DFT results

Formula & Symmetry & System & Theory & Remark & Result \\
\hline
rhombohedral Ru$_3$ZrC & No. 166 & - & r2SCAN meta-GGA & - & lattice parameter a 5.761 Å; cell length c 7.062 Å; volumetric mass density 9.974 g/cc; ⟨d$_{NN}$⟩ 2.206 Å; mean Zr–neighbor distance (12 nearest neighbors) 2.881 Å \\
trigonal Nb$_3$TiC$_2$P$_2$ & No. 156 & Se-on-P substitution ($\mathrm{Se_{P}}$) (next to 3 Nb and 3 Ti), site fraction 1/8 & r2SCAN+SOC & doubtful: it includes the strain energy of another functional's geometry & substitutional energy 0.24 eV \\
rhombohedral Pd$_2$Se$_3$ & No. 167 & S-on-Se substitution ($\mathrm{S_{Se}}$), site fraction 1/24 & DFT (PBEsol) & - & density of states within about 0.4 eV of the Fermi energy 0.518 states/eV per atom \\
trigonal PdCo & No. 156 & - & BEEF-vdW & doubtful & net spin magnetic moment per cell 26.18 Bohr magnetons \\
HfSn3S4Se4 & P1 & Br substituting for S (site 1 of 3), 1 in 12 & HSE06+D3(BJ) & - & substitutional energy -0.21 eV \\
HfRuFeGa & F-43m & (110) surface, 8.6 Å film & SOGGA & - & density of states within about 0.2 eV of the Fermi energy 0.996 states/eV per atom; spin polarization ratio near the Fermi energy -41.06 %; largest on-site spin moment 2.335 Bohr magnetons \\
cubic RhKRb$_2$F$_6$ & No. 225 & (1 1 0)-oriented surface, 12.6 Å thin film & r2SCAN meta-GGA & - & VBM depth below vacuum 4.78 eV \\
monoclinic RuZrHfSi$_2$ & No. 12 & - & r2SCAN meta-GGA & - & volumetric mass density 8.499 g/cc; ⟨d$_{NN}$⟩ 2.521 Å; lattice parameter a 9.984 Å; lattice parameter b 3.996 Å; cell length c 9.484 Å; cell angle beta (conventional cell) 118.1 degrees \\
orthorhombic Pt$_2$YCa & No. 38 & - & optB88-vdW & - & density of states within about 0.2 eV of the Fermi energy 0.445 states/eV per atom; Fermi velocity averaged over the Fermi surface 5.132 10⁵ m/s \\
ZrTi2Ru3 & P4/mmm & - & r2SCAN meta-GGA & - & density of states within about 0.2 eV of the Fermi energy 0.243 states/eV per atom \\
tetragonal ordered Sn$_{0.2}$Ge$_{0.8}$ & No. 88 & - & SevenNet-l3i5 (machine-learned potential) & - & cell volume per atom 25.9 A^3/atom \\
Y2O3 & - & (001) film, about 13 Å thick, with Sc for the outermost Y & DFT (PBEsol) & - & VBM depth below vacuum 5.39 eV \\
triclinic VZrHfTe$_2$Se$_4$ & No. 1 & - & HSE06+D3(BJ) & - & magnetic moment per atom 0.15 μB/atom \\
trigonal Mo$_3$W$_2$Nb$_4$ & No. 164 & (11$\bar{2}$0)-oriented surface, 4.5 Å thin film & r2SCAN meta-GGA & - & surface energy 2.86 J m-2 \\
trigonal Al$_8$CuAgW$_2$ & No. 149 & neutral W-site vacancy ($\mathrm{V_{W}}$) (next to 9 Al and 3 Cu), 36-atom cell, μ$_i$ = μ$_i$(pure element) & r2SCAN meta-GGA & - & formation enthalpy 1.32 eV \\
triclinic MoNaO$_2$ & No. 2 & neutral antisite Mo on the Na sublattice ($\mathrm{Mo_{Na}}$) (site 2 of 2), 32 atoms per supercell & r2SCAN meta-GGA & - & average outward displacement of the defect's nearest neighbors -0.058 Å; maximum atomic displacement in the host lattice 0.274 Å \\
tetragonal Ag$_6$Ba$_2$As$_5$ & No. 139 & - & BEEF-vdW & - & density of states within about 0.4 eV of the Fermi energy 0.238 states/eV per atom \\
VNb$_4$C$_5$ & - & (110)-oriented slab, slab thickness ca. 9 Å, Miller indices {321} in the underlying cubic lattice, Cr substitution at the outermost Nb positions & DFT (PBEsol) & - & ⟨d$_{NN}$⟩ 2.020 Å; separation of the outermost nuclei along the surface normal 7.816 Å; substituent–host nearest-neighbor distance in the film 1.852 Å \\
tetragonal ZnCu$_5$O$_8$ & No. 119 & Li-on-Cu substitution ($\mathrm{Li_{Cu}}$) (4-fold site), site fraction 1/10 & HSE06 hybrid DFT & doubtful: it includes the strain energy of another functional's geometry & substitutional energy -1.04 eV \\
trigonal Pt$_4$VSSe$_9$ & No. 156 & neutral antisite Pt on the Se sublattice ($\mathrm{Pt_{Se}}$) (site 9 of 9), 45-atom cell, μ$_i$ = μ$_i$(pure element) & rMS-RPBEl & doubtful: it includes the strain energy of another functional's geometry & formation enthalpy 0.85 eV \\
orthorhombic CoLaSr & No. 63 & (1 0 0)-oriented surface, 5.9 Å thin film & HSE06 hybrid DFT & - & computed band gap 0.00 eV \\
La4Ni3Pb4 & R3 & K substituting for La (7-fold site), 1 in 12 & r2SCAN meta-GGA & - & lattice parameter a 9.814 Å; cell length c 10.50 Å; average distance from the dopant site to its 7 nearest neighbors 3.329 Å; ΔV$_{atom}$/V$_{atom}$ 0.123 % \\
tetragonal Ti$_3$Hf$_2$CN$_4$ & No. 107 & (1 1 0)-oriented surface, 6.5 Å thin film & HSEsol & - & workfunction 2.63 eV \\
WPdNi2Ge2 & P4mm & neutral Pd-on-Ni antisite, 24-atom cell & r2SCAN meta-GGA & - & density of states within about 0.4 eV of the Fermi energy 0.654 states/eV per atom \\